DFT results

- niobium subcarbide (Nb2C) (space group P-3m1, No. 164): r2SCAN-L electronic density of states near the Fermi level (within about 0.4 eV) 0.490 states/eV per atom
- PtPd6Ag (space group Fm-3m, No. 225), iron substituting for palladium, 1 in every 24 substituted: hybrid DFT (HSE06) (remark: doubtful: the cells may be in different spin or electronic states, so their differences needn't come from the stated change) electronic density of states near the Fermi level (within about 0.4 eV) 0.490 states/eV per atom
- Ta5NbMo6 (space group Immm, No. 71): vdW-DF3-opt2 electronic density of states near the Fermi level (within about 0.4 eV) 0.728 states/eV per atom
- Ba2Au3Sn4Ge (space group P-4m2), neutral Au vacancy (4-fold site), 30-atom cell: HISS electronic density of states near the Fermi level (within about 0.4 eV) 0.344 states/eV per atom
- Y4IrIn (space group F-43m, No. 216), rhodium substituting for iridium, 1 in every 4 substituted: DFT (LDA) electronic density of states near the Fermi level (within about 0.4 eV) 0.882 states/eV per atom
- Cr2GaSe4 (space group Fd-3m, No. 227), neutral selenium on the gallium site, 28 atoms per supercell: hybrid DFT (HSE06) electronic density of states near the Fermi level (within about 0.4 eV) 0.225 states/eV per atom, spin polarisation in the vicinity of the Fermi level 46.94 %, net spin magnetic moment per cell 25.58 μ_B, maximum spin magnetic moment on a single atom 3.254 μ_B
- V4CP2N (space group P-3m1, No. 164), neutral nitrogen on the phosphorus site, 32 atoms per supercell: DFT (LDA) electronic density of states near the Fermi level (within about 0.4 eV) 0.633 states/eV per atom
- MgNi2O4 (space group Cmcm, No. 63), tin substituting for nickel, 1 in every 12 substituted: hybrid DFT (HSE06) electronic density of states near the Fermi level (within about 0.4 eV) 0.033 states/eV per atom, spin polarisation in the vicinity of the Fermi level 99.99 %, net spin magnetic moment per cell 12 μ_B, maximum spin magnetic moment on a single atom 1.587 μ_B
- Ta3W13 (space group Amm2, No. 38), neutral carbon interstitial, 32 atoms per supercell: DFT-PBEsol electronic density of states near the Fermi level (within about 0.4 eV) 0.427 states/eV per atom
- Y3Pd2Sn3 (space group P31m, No. 157), cadmium substituting for palladium, 1 in every 6 substituted: DFT (r2SCAN) (remark: doubtful: the cells may differ in a second way, such as a distortion that only some of them made, so their differences needn't come from the stated change) electronic density of states near the Fermi level (within about 0.4 eV) 0.468 states/eV per atom
- Hf6InAl (space group P4/mmm), neutral Al-on-Hf antisite (next to 4 Al and 8 Hf), 32-atom cell: r2SCAN+SOC electronic density of states near the Fermi level (within about 0.4 eV) 0.829 states/eV per atom
- ζ′-Au5Sn, rhodium substituting for tin, doped with 25% rhodium: DFT (r2SCAN) electronic density of states near the Fermi level (within about 0.4 eV) 0.366 states/eV per atom